Calculated properties

r2SCAN+rVV10 run on La₄P₂SeCl [P2/m] finished: states at the Fermi level = 0.42 per eV per atom
r²SCAN run on NbRhAl [P6₃/mmc] finished: states at the Fermi level = 0.42 per eV per atom
r²SCAN run on CrNi3P4 [Pm] finished: states at the Fermi level = 0.35 per eV per atom
r²SCAN run on Nb3Cr3C [Fd-3m] finished: states at the Fermi level = 0.19 per eV per atom